First-principles data

Formula & Space group & Case & Method & Nearest-neighbour distance of S in the bulk, charge state 0 [Å] & q_Löwdin(S), bulk, defect charge 0 [e] & Relaxation volume Ω$_{rel}$ in the bulk for charge state 0 [Å^3] \\
\hline
TeZn & #216 & Te-site S at a perfect (undissociated) screw dislocation, Burgers vector 1/2⟨110⟩, line along ⟨110⟩, lowest core structure found, one defect per 17.3 Å of line & r2SCAN & 2.41 & -1.06 & -20.6 \\